When Rb3RhH6 [Fm-3m] is calculated with r²SCAN, the electron effective mass m* is 0.55 m₀.